Simulation summary

Task: estimate the r2SCAN result for Mg4CaGe2 [P42/mnm].
Answer: mean atoms-in-molecules (AIM) charge on Ca 1.40 e and mean atoms-in-molecules (AIM) charge on Ge -3.02 e

Q: What does r2SCAN give for Zn5Cu4Zr2 [Fmmm]?
A: The mean atoms-in-molecules (AIM) charge on Zr is 1.56 e, the mean atoms-in-molecules (AIM) charge on Cu is -0.54 e and the mean atoms-in-molecules (AIM) charge on Zn is -0.19 e.

Q: What does r2SCAN give for SnGa14Mg [Amm2]?
A: The mean atoms-in-molecules (AIM) charge on Mg is 1.52 e, the mean atoms-in-molecules (AIM) charge on Ga is -0.10 e and the mean atoms-in-molecules (AIM) charge on Sn is -0.13 e.

Q: What does r²SCAN+U+rVV10 give for CsK2MnCl5 [I4/mcm]?
A: The mean atoms-in-molecules (AIM) charge on Cs is 0.86 e, the mean atoms-in-molecules (AIM) charge on K is 0.86 e, the mean atoms-in-molecules (AIM) charge on Mn is 1.38 e and the mean atoms-in-molecules (AIM) charge on Cl is -0.79 e.